At the r²SCAN level, vacancy-mediated migration of Ag in TaN (tantalum nitride) (P6̄2m, #189) (Ta-site substitutional–vacancy pair, vacancy also on the Ta site) (remark: this method missed its lab check; may not be converged with the cell's size) shows an activation energy of diffusion at a fixed vacancy concentration of 4.10 eV.

According to PBEsol on r2SCAN geometries, In migration by the vacancy mechanism in NbB2 (P6/mmm) (on Nb's site, paired with a vacancy of Nb) (remark: the same calculation in r2SCAN missed its lab check) has an activation energy of diffusion at a fixed vacancy concentration of 5.69 eV.

At the r²SCAN level, vacancy-mediated migration of Ca in Nb₂N (diniobium nitride) (P3̄1m, #162) (Nb-site substitutional–vacancy pair, vacancy also on the Nb site) (remark: this method missed its lab check) shows an activation energy of diffusion at a fixed vacancy concentration of 3.23 eV.

At the optB86b-vdW on r2SCAN geometries level, vacancy-mediated migration of Ga in ZrB₂ (zirconium diboride) (P6/mmm, #191) (Zr-site substitutional–vacancy pair, vacancy also on the Zr site) (remark: the same calculation in r2SCAN missed its lab check; may not be converged with the cell's size) shows an activation energy of diffusion at a fixed vacancy concentration of 4.29 eV.

According to r²SCAN, vacancy-mediated migration of Ti in Ni₂Si (dinickel silicide) (Pnma, #62) (Ni-site species + V_Ni pair, cell setting with b < a < c) (remark: this method missed its lab check) has an activation energy of diffusion at a fixed vacancy concentration of 1.42 eV.

At the r²SCAN level, vacancy-mediated migration of Ni in RuSi (ruthenium monosilicide) (Pm3̄m, #221) (Si-site substitutional–vacancy pair, vacancy also on the Si site) (remark: this method missed its lab check; may not be converged with the cell's size) shows an activation energy of diffusion at a fixed vacancy concentration of 3.10 eV.